Simulation summary

compound & symmetry & system & method & remark & result \\
\hline
Ba$_{2}$NiO$_{3}$ & Immm & - & r²SCAN+U & - & magnetic moment per atom 0.00 Bohr magnetons per atom \\
⅔ SH + ⅓ SiH3 on Si(111) & - & - & VASP (PBE) & counted from the hydrogen-terminated face & change in surface stress -0.669 N/m \\
C in Al22Ga26N48 at −0.5% strain & - & - & HSE (32% exact exchange) & - & energy of formation from the unstrained binaries 17 meV per cation \\
SnSe grown at 500 °C (anion share 1) with Na at a doping level of 10^19.5 cm⁻³ & - & - & HSE (33% exact exchange) & - & acceptor depth 0.00300 eV \\
CaLa$_{4}$N$_{4}$H (1 0 0) surface & I4/m & - & r²SCAN+rVV10 & - & surface energy γ 1.05 J m⁻² \\
BaCaBi & I4/mmm & - & DFT-PBE & - & calculated density 5.36 g cm⁻³; ΔE vs. competing phases -62 meV/atom; E$_{coh}$ 2.97 eV per atom; density of states at the Fermi level 0.20 per eV per atom \\
Ge–35% Si alloy grown at 750 °C with Ga and Sn concentrations of 10^20.12 and 10^20 cm⁻³ respectively & - & - & HSE (25% exact exchange in Si, 33% in Ge) defect energies in mass action & an upper limit & log₁₀ of the charge carried by compensating defects in e per cm³ 12 \\
AgSe & C2/m & - & r²SCAN+D4 & - & calculated density 6.56 g cm⁻³; ΔE vs. competing phases 108 meV/atom; density of states at the Fermi level 0.19 per eV per atom \\
KPt$_{2}$ (10-11) surface & P6/mmm & - & DFT-PBE & - & surface energy γ 0.57 J m⁻² \\
ZrP$_{2}$O$_{7}$ & Pnnm & - & DFT-r2SCAN & - & calculated band-gap energy 4.90 eV \\
α-quartz-type GaAsO$_{4}$ (01-12) surface & P3$_{1}$21 & - & band alignment in G0W0 (on r²SCAN's bands) & - & quasiparticle ionisation energy (IE) from G_0W_0 10.85 eV; EA (G0W0, most stable surface) 4.22 eV \\
Cu$_{2}$HfGeS$_{4}$ & Cm & element: Cu, temperature: 600, vacancies: 0 & PET-MAD, by classical dynamics & an upper limit & base-10 logarithm of the tracer self-diffusion coefficient of copper (or an upper bound on it) in the perfect lattice at 600 K, from molecular dynamics with a universal machine-learning potential -6.21 cm²/s; log10 of the Cu-ion conductivity (or its upper bound) at 600 K in the defect-free crystal from MD with a universal machine-learning potential -1.47 S/cm \\
(111) face of diamond strained by +2% with two-thirds of its sites occupied by fluorine and one-third by hydrogen & - & - & VASP (PBE) & - & E$_{graft}$ 0.703 eV per site \\
K$_{3}$Au$_{5}$In (1 4 1) surface & Imma & - & r²SCAN+rVV10 & - & surface energy γ 0.66 J m⁻² \\
RbBaAl$_{3}$Si & P4/nmm & - & DFT-r2SCAN & - & atomic volume 28.3 Å³/atom \\
Y$_{2}$CuO$_{2}$Br$_{3}$ (0 0 1) surface & Pm & same facet, different termination & r²SCAN+rVV10 & - & surface energy γ 0.12 J m⁻² \\